We ran PBEsol on Mn located at the Σ7 (321)[-111] symmetrical tilt grain boundary in body-centred cubic Mo (1 solute atom per 0.93 nm²) (remark: the same calculation in r2SCAN missed its lab check) and found that its min E_seg vs. substitutional solute in bulk Mo (E_seg < 0: segregation favored) is -0.82 eV.